First-principles data

## monoclinic RbAlP (space group C2/m), +0.8% uniaxial strain along [010]
TASK results
calculated lowest direct bandgap: 1.872 eV